Calculated properties

| Compound | Space group | Functional | Remark | Energy of mixing ΔE_mix (reference states: GaAs and AlAs, both in space group F4̄3m) [meV per atom] |
|---|---|---|---|---|
| Al3GaAs4 | P-43m | HSE | doubtful: it includes the strain energy of another functional's geometry | 1.957 |